{"compound": "AuAsS4", "space_group": "P-1", "system": "neutral Au-on-S antisite (site 3 of 4), 36-atom cell, from the pure elements", "method": "HSE06+D3(BJ)", "remark": "doubtful: it includes the strain energy of another functional's geometry", "formation energy [eV]": 1.58}
{"compound": "trigonal Ga₈P₂As₃Sb₃", "space_group": "No. 156", "system": "neutral Sb interstitial, 48-atom supercell, referenced to the pure elements", "method": "PBEsol", "remark": "doubtful: the cell, or its vacuum, may be too small for this result", "formation energy [eV]": 2.46}
{"compound": "SrZn3Ga", "space_group": "I4mm", "system": "neutral Sr vacancy, 25-atom cell, from the pure elements", "method": "r2SCAN", "formation energy [eV]": 3.30}
{"compound": "martensitic NbCo₂Sn", "system": "neutral Sn vacancy (14-fold site), 32-atom supercell, referenced to the pure elements", "method": "r2SCAN", "remark": "doubtful", "formation energy [eV]": 2.08}
{"compound": "orthorhombic Rb₂CoSe₂", "space_group": "No. 72", "system": "neutral Se vacancy, 30-atom supercell, referenced to the pure elements", "method": "PBEsol", "remark": "not the ground state", "formation energy [eV]": 2.21}
{"compound": "trigonal Cr₃N", "space_group": "No. 149", "system": "neutral He interstitial defect, 24-site supercell, μ_N at the N-rich limit", "method": "r2SCAN+rVV10", "remark": "doubtful: it includes the strain energy of another functional's geometry", "formation energy [eV]": 2.93}
{"compound": "TaNbW2Co12", "space_group": "P3m1", "system": "neutral W vacancy (site 1 of 2), 48-atom cell, from the pure elements", "method": "LDA", "remark": "doubtful: it includes the strain energy of another functional's geometry", "formation energy [eV]": 5.09}
{"compound": "RuPt2", "space_group": "I4/mmm", "system": "neutral H interstitial, 27-atom cell, Ru-rich", "method": "r2SCAN", "formation energy [eV]": 0.88}
{"compound": "cubic La₆Al₂O", "space_group": "No. 225", "system": "neutral O vacancy, 36-atom supercell, referenced to the pure elements", "method": "r2SCAN+D3(BJ)", "remark": "doubtful: it includes the strain energy of another functional's geometry", "formation energy [eV]": 5.48}
{"compound": "rhombohedral Hf₂TaAlC₃", "space_group": "No. 160", "system": "neutral C-on-Al antisite defect, 28-atom supercell, referenced to the pure elements", "method": "HSE06", "remark": "doubtful: it includes the strain energy of another functional's geometry", "formation energy [eV]": 3.87}
{"compound": "tetragonal Ti₂VCN₂", "space_group": "No. 139", "system": "neutral C vacancy, 30-atom supercell, referenced to the pure elements", "method": "HSE06", "remark": "doubtful: it includes the strain energy of another functional's geometry", "formation energy [eV]": 0.11}
{"compound": "hexagonal La₃VAlS₇", "space_group": "No. 173", "system": "neutral S vacancy (site 1 of 3), 24-atom supercell, referenced to the pure elements", "method": "PBEsol", "remark": "not the ground state", "formation energy [eV]": 3.68}